formula	system	method	remark	result
O vacancy with added NH near the interface of Al2O3 on cation-terminated In0.5Ga0.5As(001)	distance into In₀.₅Ga₀.₅As from interface 1: 0.1 Å (upper cation-terminated (001) face of In₀.₅Ga₀.₅As, Al₂O₃ overlayer)	HSE06	one site in one model; includes a wider rearrangement of the stack; not checked against measurements	ΔE_rxn for passivation against N₂ and H₂ molecules at a mid-gap EF of In₀.₅Ga₀.₅As (negative exothermic) -0.67 eV; passivation reaction energy (negative if exothermic) from NH3, releasing H2 (Fermi level at mid-gap of In0.5Ga0.5As) 0.44 eV
Si dangling bond (backed by two Si and one Ge) with added NH2 near the interface of HfO2/SiO2 on Si0.75Ge0.25(001) strained to Si	0.5 Å beneath interface 1 in Si₀.₇₅Ge₀.₂₅, upper (001) Si₀.₇₅Ge₀.₂₅–SiO₂ interface	HSE06	one site in one model; the site was built around H, so may be tight; a lower structure may be missing; its depth differs with its charge; not checked against measurements	ΔE_rxn for passivation against N₂ and H₂ molecules at a mid-gap EF of Si₀.₇₅Ge₀.₂₅ (negative exothermic) -2.40 eV; ΔEr of passivation by NH₃ releasing 1/2 H₂ (ΔEr < 0 exothermic), EF = midgap of Si₀.₇₅Ge₀.₂₅ -1.29 eV